scheelite-type YAsO4, (001)-oriented surface, 8.4 Å film
functional: HSE06@PBE
electron affinity (EA): 2.9 eV

SnS, sheet
functional: HSE06
electron affinity (EA): 2.9 eV

monoclinic ScInO3 [C2/m], (100)-oriented surface, 17.2 Å film
functional: PBEsol
electron affinity (EA): 4.1 eV

PtSSe [C2/m], sheet, 1 layer
functional: optB86b-vdW
electron affinity (EA): 4.6 eV